At the SCAN level, C15 MgCu$_2$ shows a bulk modulus of 105 GPa. Experiment gives it a bulk modulus of 87.99 GPa (298 K, adiabatic).
At the r2SCAN meta-GGA level, V2C on InGaP2(001) shows an interface energy of 1.23 J/m².